Computed values

hexagonal CaY<sub>2</sub>Ag<sub>6</sub> in P6/mmm, neutral V<sub>Y</sub>, 27-atom simulation cell, with respect to the elemental phases by r²SCAN => formation enthalpy 2.37 eV
Zr3PtNi2Zn3 in P31m, neutral Zr vacancy, 27-atom cell, from the pure elements by r2SCAN+rVV10 => formation enthalpy 2.55 eV
orthorhombic Ti<sub>6</sub>NbBi in Amm2, neutral He<sub>i</sub>, 32-atom simulation cell, with respect to the elemental phases by PET-OMat-S (machine-learned potential) => formation enthalpy 1.27 eV
Co2Ga3 in P-3m1, neutral Co interstitial, 30-atom cell, Ga-rich by PBEsol => formation enthalpy 0.04 eV